Compound; Symmetry; System; Functional; Remark; Result
Pt2Co3Mo3; Pmm2, #25; -; MN15-L; -; "DOS within ~0.2 eV of E_F 0.795 states/eV per atom; DOS spin polarization near E_F -25.48 %; highest spin magnetic moment among all atomic sites 2.187 Bohr magnetons"
V3HfCN3; P4/mmm; on the lattice of Ti3HfCN3; DFT (r2SCAN); -; "DOS within ~0.2 eV of E_F 0.876 states/eV per atom; DOS spin polarization near E_F 75.30 %; highest spin magnetic moment among all atomic sites 1.675 Bohr magnetons"
Ti2Fe2Ir2SnAl; P-4m2; -3% uniaxial strain along [110]; HISS; -; "DOS within ~0.2 eV of E_F 0.104 states/eV per atom; DOS spin polarization near E_F 95.88 %"
ScSrO3; Pm-3m, #221; -; DFT-PBEsol; -; DOS within ~0.2 eV of E_F 0.956 states/eV per atom
AlRu3Ti4; Pmmm, #47; -; DFT-PBEsol; -; DOS within ~0.2 eV of E_F 0.471 states/eV per atom
In2Au3Pd3; Pmmm, #47; ε_[001] = -1%, uniaxial; AM05; doubtful: the k-mesh, or the interpolation on it, may be too coarse; DOS within ~0.2 eV of E_F 0.382 states/eV per atom
Bi4SeTe5; Imm2; -; DFT (r2SCAN); -; DOS within ~0.2 eV of E_F 0.594 states/eV per atom
Au6In2Bi; C2/m; -; r2SCAN+SOC; -; DOS within ~0.2 eV of E_F 0.322 states/eV per atom
CuMo2Al3; P4/mmm, #123; (001) plane strained biaxially by +2%, remaining dimensions unchanged; TASK; -; DOS within ~0.2 eV of E_F 0.468 states/eV per atom
Cu5Ta3; P4/mmm, #123; -; GAM; -; DOS within ~0.2 eV of E_F 0.844 states/eV per atom
Ni4Co5Rh; P3m1, #156; -1.5% (0001) biaxial strain; MS-PBEl; -; "DOS within ~0.2 eV of E_F 0.767 states/eV per atom; DOS spin polarization near E_F -55.04 %; highest spin magnetic moment among all atomic sites 1.930 Bohr magnetons"
Co4TiGe3; I4/mmm, #139; +2.4% (001) biaxial strain; AM05; -; "DOS within ~0.2 eV of E_F 0.899 states/eV per atom; DOS spin polarization near E_F -39.66 %; highest spin magnetic moment among all atomic sites 0.562 Bohr magnetons"